| formula | case | method | remark | result |
|---|---|---|---|---|
| an N vacancy with added OH near the interface of Al2O3 on GaN(0001) | 1.5 Å into the GaN from interface 1, the Ga face, (0001), of GaN against Al2O3 | HSE06 | one site in one model; the passivant doesn't stay bonded at the defect; not checked against measurements | energy released on binding a free OH radical (positive if bound), charge 0 throughout 4.69 eV |
| regular Si-Si bond with added OH near the interface of nitrided SiO2 on Si(001) | in the silicon, 1.2 Å away from interface 1 | r²SCAN | one site in one model; a lower structure may be missing; not checked against measurements | OH dissociation energy to the free OH radical, Fermi level at the valence-band edge of silicon 3.78 eV; energy to remove the bound OH as a free radical, with EF at mid-gap of Si 3.40 eV; energy released on binding a free OH radical, Fermi level at the conduction band minimum of Si 3.02 eV |
| Ge dangling bond (backed by three O) with added OH near the interface of nitrided GeO2 on Ge(001) | in the amorphous GeO2, 5.1 Å away from interface 1 | r²SCAN | one site in one model; the site was built around H, so may be tight; a lower structure may be missing; not checked against measurements | energy released on binding a free OH radical (positive if bound), charge 0 throughout 4.51 eV; energy released on binding a free OH radical, Fermi level at the conduction band minimum of Ge 4.40 eV |
| •Si(Si)_3 with added OH near the interface between HfSiO4 and Si(001) | 0.6 Å inside the Si from interface 2, where its bottom (001) surface meets HfSiO4 | HISS | one site in one model; the site was built around H, so may be tight; a lower structure may be missing; its depth differs with its charge; not checked against measurements | energy released on binding a free OH radical (positive if bound), charge 0 throughout 4.79 eV; OH dissociation energy to the free OH radical, Fermi level at the valence-band edge of silicon 4.59 eV; energy to remove the bound OH as a free radical, with EF at mid-gap of Si 4.79 eV; energy released on binding a free OH radical, Fermi level at the conduction band minimum of Si 4.59 eV |